hcp zirconium, (11-20) facet, 6.4 Å thick film by DFT-PBEsol (remark: doubtful: the cells may differ in a second way, such as a distortion that only some of them made, so their differences needn't come from the stated change) => surface energy σ 1.79 J m⁻² [experimental value: Zr (α (hcp), P63/mmc): mean surface energy 1.9 J/m²]
WTiO4 (Cmmm), (010) facet, 13.7 Å thick film by CHGNet 0.3.0 (machine-learned potential) => surface energy σ 0.47 J m⁻²
wurtzite AlN (P63mc), (10-10) surface, 10.7 Å film by SevenNet-0 (machine-learned potential) => surface energy σ 2.08 J m⁻²
fluorite CdF2 (Fm-3m), (111) surface, 12.5 Å film by rVV10 (remark: doubtful: it includes the strain energy of another functional's geometry) => surface energy σ 0.51 J m⁻²
B2 FeCo, (110) facet, 11.9 Å thick film by MEAM (force field) => surface energy σ 2.47 J m⁻²
polar orthorhombic zirconia, (010) facet, 15.3 Å thick film by rigid-ion Morse (force field) => surface energy σ 2.89 J m⁻² [experimental value: ZrO2 (monoclinic, P21/c): mean surface energy 3.4 J/m² (surface enthalpy, anhydrous surface, averaged over facets, calorimetry on nanoparticles)]
stishovite (silica), (001) facet, 8.1 Å thick film by DFT (LDA) => surface energy σ 3.30 J m⁻² [experimental value: SiO2 (phase not stated): mean surface energy 0.307 J/m² (silica)]
Rb2SnO2 (P212121), (100) facet, 11.8 Å thick film by PBEsol+D3(BJ) (remark: doubtful: it includes the strain energy of another functional's geometry) => surface energy σ 0.44 J m⁻²
Ta2O5 (Cmmm), (010) surface, 13.0 Å film by DFT-PBE (remark: doubtful: it includes the strain energy of another functional's geometry) => surface energy σ 0.61 J m⁻²
WSiC2 (R3m), (11-20) facet, 9.3 Å thick film by DFT-PBE => surface energy σ 1.92 J m⁻²
K2MgCl4 (I4/mmm), (100) facet, 12.3 Å thick film by SevenNet-0 (machine-learned potential) => surface energy σ 0.18 J m⁻²
MgHg2 (I4/mmm), (100) surface, 5.9 Å film by DFT-PBEsol (remark: doubtful: it includes the strain energy of another functional's geometry) => surface energy σ 0.67 J m⁻²